Calculated properties

According to r²SCAN, an O atom (bonded to 2 In and 1 Ga at 1.90 to 2.30 Å) in amorphous indium gallium oxide with an atomic In:Ga ratio of 2:1 (undefected host, quenched structure no. 7) (remark: such values missed their lab check; a learned potential made the glass; the sign means little, as η is near 1) has a ¹⁷O NMR quadrupolar coupling parameter C_Q of -3.39 MHz and a quadrupolar asymmetry parameter ηQ of 0.91. According to HSE06 on r2SCAN geometries, an O atom (bonded to 4 Zn; 3.02 Å from the defect) at an O vacancy with two H 4.3 Å away (charge 0; as two H on metals; the missing O was bonded to 4 In; the metals nearest to the vacant site are In at 2.2 Å, In at 2.7 Å, In at 2.7 Å, In at 2.9 Å and Zn at 3.0 Å) in amorphous In-Zn oxide (In:Zn = 1:2) (remark: such values missed their lab check; a learned potential made the glass; includes a lasting rearrangement of the glass) has a ¹⁷O NMR quadrupolar coupling parameter C_Q of 2.72 MHz. According to r²SCAN, an O atom (neighbours Ga at 1.94 Å (which has 5 O), In at 2.13 Å (5 O), Ga at 2.15 Å (5 O), In at 2.18 Å (6 O); 2.41 Å from the defect) at an O vacancy holding one H (charge +1; as H on metal; the missing O was bonded to 1 In, 2 Ga and 1 Zn; nearest metals Ga at 1.8 Å, Zn at 2.1 Å, Ga at 2.3 Å, In at 2.4 Å and Ga at 3.5 Å) in amorphous In-Ga-Zn oxide (In:Ga:Zn = 1:4:1) (remark: such values missed their lab check; a learned potential made the glass) has a ¹⁷O NMR quadrupolar coupling parameter C_Q of -2.54 MHz and a quadrupolar asymmetry parameter ηQ of 0.60. At the LAK on r2SCAN geometries level, an O atom (bonded to 3 Ga; 3.27 Å from the defect) at interstitial H (charge +1; as a hydroxyl; nearest metals Ga at 2.3 Å, Ga at 2.5 Å, Ga at 2.5 Å, Ga at 2.7 Å and Ga at 3.2 Å) in amorphous In-Ga oxide (In:Ga = 1:5) (remark: such values missed their lab check; a learned potential made the glass) shows a ¹⁷O NMR quadrupolar coupling parameter C_Q of 2.92 MHz. According to HSE06 on r2SCAN geometries, an O atom (bonded to 4 In at 2.09 to 2.25 Å) in amorphous phase of In-Ga-Zn-O with 3:2:1 cation stoichiometry (undefected host, quenched structure no. 6) (remark: such values missed their lab check; a learned potential made the glass) has a ¹⁷O NMR quadrupolar coupling parameter C_Q of -1.65 MHz. At the r²SCAN level, an O atom (bonded to 2 In and 1 Ga at 1.82 to 2.12 Å) in amorphous indium gallium oxide with an atomic In:Ga ratio of 1:2 (undefected host, quenched structure no. 6) (remark: such values missed their lab check; a learned potential made the glass) shows a ¹⁷O NMR quadrupolar coupling parameter C_Q of 4.97 MHz and a quadrupolar asymmetry parameter ηQ of 0.42. At the r²SCAN level, an O atom (bonded to 3 Ga; 2.52 Å from the defect) at an O vacancy (charge +2; the missing O was bonded to 3 Ga; nearest metals Ga at 2.0 Å, Ga at 2.1 Å, Ga at 2.7 Å, Ga at 2.9 Å and Ga at 3.3 Å) in amorphous gallium zinc oxide with an atomic Ga:Zn ratio of 5:1 (remark: such values missed their lab check; a learned potential made the glass; includes a lasting rearrangement of the glass) shows a ¹⁷O NMR quadrupolar coupling parameter C_Q of 5.32 MHz and a quadrupolar asymmetry parameter ηQ of 0.55. At the HSE06 on r2SCAN geometries level, an O atom (bonded to 1 In, 1 Ga and 1 Zn at 1.89 to 2.09 Å) in amorphous phase of In-Ga-Zn-O with 2:3:1 cation stoichiometry (undefected host, quenched structure no. 7) (remark: such values missed their lab check; a learned potential made the glass) shows a ¹⁷O NMR quadrupolar coupling parameter C_Q of -4.24 MHz.